r²SCAN+SOC gives Nb8AsP7 (Cmm2) (+1.6% biaxial strain in the (010) plane) an average DOS within approximately ±0.4 eV of the Fermi level of 0.240 states/eV per atom, an energy relative to the unstrained structure of 7.962 meV per atom and a direction-averaged in-plane stress σip (positive for tension) of 4.813 GPa. TM gives Zr₆CB₅ (P4/mmm) (on the lattice of Zr6CN5) an average DOS within approximately ±0.4 eV of the Fermi level of 0.466 states/eV per atom. AM05 gives La₂CuZnN (P4/mmm) an average DOS within approximately ±0.4 eV of the Fermi level of 0.620 states/eV per atom. r²SCAN+rVV10 predicts that Zr₃Rh₂Cu (P4/mmm) has an average DOS within approximately ±0.4 eV of the Fermi level of 0.797 states/eV per atom. HSE06 predicts that Sr2Mg4Pt2SnPb (Amm2) has an average DOS within approximately ±0.4 eV of the Fermi level of 0.424 states/eV per atom and a maximum zone-centre phonon frequency ω_max of the modelled cell of 258.6 cm-1. BEEF-vdW predicts that YGa₂ (P6/mmm) has an average DOS within approximately ±0.4 eV of the Fermi level of 0.452 states/eV per atom. HISS gives TiAuIn₂ (P4/mmm) an average DOS within approximately ±0.4 eV of the Fermi level of 0.440 states/eV per atom. rMS-RPBEl predicts that In₄NSbAs₂ (Pm) has an average DOS within approximately ±0.4 eV of the Fermi level of 0.126 states/eV per atom. rev-vdW-DF2 gives CrB-type YGe an average DOS within approximately ±0.4 eV of the Fermi level of 0.523 states/eV per atom. PBEsol+SOC gives Sr2CaRuO6 (I4/m) an average DOS within approximately ±0.4 eV of the Fermi level of 0.380 states/eV per atom, a maximum local spin moment of 1.217 μB and a magnitude of the largest atomic orbital magnetic moment of 0.047 μB. LDA gives BaSn₂ (P6₃/mmc) an average DOS within approximately ±0.4 eV of the Fermi level of 0.293 states/eV per atom. r²SCAN+D3(BJ)-ATM predicts that BaPt₂Au₃ (Cmmm) has an average DOS within approximately ±0.4 eV of the Fermi level of 0.315 states/eV per atom and an enthalpy of mixing ΔH_mix from the P6/mmm end members BaPt₅ and BaAu₅ of -48.05 meV per atom. r2SCAN predicts that Ga₅Al₃N₇As (P3m1) has an average DOS within approximately ±0.4 eV of the Fermi level of 0.111 states/eV per atom. BEEF-vdW predicts that VZr₂Se₆ (P3̄1m) has an average DOS within approximately ±0.4 eV of the Fermi level of 0.480 states/eV per atom, a spin polarization ratio near the Fermi energy of 73.26 % and a maximum local spin moment of 1.322 μB. r²SCAN+SOC gives Si5C (Cm) an average DOS within approximately ±0.4 eV of the Fermi level of 0.087 states/eV per atom. r2SCAN predicts that InSb (Cmcm) (+2.4% biaxial strain in the (010) plane) has an average DOS within approximately ±0.4 eV of the Fermi level of 0.399 states/eV per atom, an energy relative to the unstrained structure of 7.210 meV per atom and a direction-averaged in-plane stress σip (positive for tension) of 1.486 GPa. PBEsol gives Mg₂Pd₃As (C2/m) an average DOS within approximately ±0.4 eV of the Fermi level of 0.365 states/eV per atom and a maximum zone-centre phonon frequency ω_max of the modelled cell of 297.5 cm-1. HSE06 predicts that PtCu₄ (I4/m) has an average DOS within approximately ±0.4 eV of the Fermi level of 0.253 states/eV per atom. HSE06 predicts that Al3CuNi2 (Imma) has an average DOS within approximately ±0.4 eV of the Fermi level of 0.300 states/eV per atom, a G_VRH of 65.32 GPa, an E_Hill of 167.6 GPa, a maximum zone-centre phonon frequency ω_max of the modelled cell of 380.9 cm-1, an enthalpy of mixing ΔH_mix from the P6/mmm end members AlCu and AlNi of -8.298 meV per atom and a νH of 0.283. LAK predicts that Sc₄PS₃ (Pm3̄m) has an average DOS within approximately ±0.4 eV of the Fermi level of 0.434 states/eV per atom. r2SCAN predicts that W4Nb7Mo (I4/mmm) (on the lattice of Ta4Nb7Mo) has an average DOS within approximately ±0.4 eV of the Fermi level of 0.882 states/eV per atom. SCAN gives TiNb₃Ru (R3m) an average DOS within approximately ±0.4 eV of the Fermi level of 0.896 states/eV per atom. r2SCAN predicts that ZrV₂N₃ (P4/nmm) (on the lattice of ZrTi2N3) has an average DOS within approximately ±0.4 eV of the Fermi level of 0.737 states/eV per atom. r²SCAN+SOC gives Ta₂NbN₃ (P6̄2c) an average DOS within approximately ±0.4 eV of the Fermi level of 0.117 states/eV per atom. AM05 predicts that YScAg₃ (Cmcm) has an average DOS within approximately ±0.4 eV of the Fermi level of 0.716 states/eV per atom. HSE12s gives AuZn₂ (C2/m) an average DOS within approximately ±0.4 eV of the Fermi level of 0.216 states/eV per atom. r2SCAN gives NiTa₂S₆ (P4₂/mnm) an average DOS within approximately ±0.4 eV of the Fermi level of 0.410 states/eV per atom and a maximum zone-centre phonon frequency ω_max of the modelled cell of 443.4 cm-1. HSE06 gives TaNb₂N₃ (P31m) an average DOS within approximately ±0.4 eV of the Fermi level of 0.210 states/eV per atom. HSE06 gives Zr₄PtAg (P4/mmm) an average DOS within approximately ±0.4 eV of the Fermi level of 0.456 states/eV per atom. HSE12s predicts that In₅AlN₃P₃ (P3m1) (+1.8% shear strain between [0001] and [1-100]) has an average DOS within approximately ±0.4 eV of the Fermi level of 0.038 states/eV per atom, an energy relative to the unstrained structure of 0.700 meV per atom and a stress in shear of 0.651 GPa. r2SCAN gives LaMnCoGe₂ (I4̄m2) (remark: doubtful) an average DOS within approximately ±0.4 eV of the Fermi level of 0.454 states/eV per atom, a spin polarization ratio near the Fermi energy of -2.49 %, a maximum zone-centre phonon frequency ω_max of the modelled cell of 268.9 cm-1, a maximum local spin moment of 3.649 μB and an enthalpy of mixing ΔH_mix from the I4/mmm end members LaMn₂Ge₂ and LaCo₂Ge₂ of -16.05 meV per atom. HSEsol gives Co₅PtNi₂ (I4/mmm) an average DOS within approximately ±0.4 eV of the Fermi level of 0.298 states/eV per atom, a spin polarization ratio near the Fermi energy of -35.39 %, a maximum local spin moment of 2.163 μB and an enthalpy of mixing ΔH_mix from the Pm3̄m end members Co₃Ni and Pt₃Ni of -110.0 meV per atom.